[HSE06] K2LiF3 [C2/c, #15] (remark: doubtful: the cell and its end members may not have kept one structure): ΔH_mix relative to KF (Fm-3m) and LiF (Fm-3m) = 114.1 meV per atom